DFT results

| Formula | Functional | Remark | Reaction enthalpy at 298 K [kJ mol⁻¹] |
|---|---|---|---|
| gas-phase reaction AlBr2Cl → AlBr2 + Cl | r2SCAN-D4//PBE0-D3(BJ) | not checked against measurements | 466.5 |
| gas-phase reaction Ru(allyl)2(CO)2 + NH3 → Ru(allyl)(NH2)(CO)2 + propene | ωB97M(2)//PBE0-D3(BJ) | not checked against measurements | 98.0 |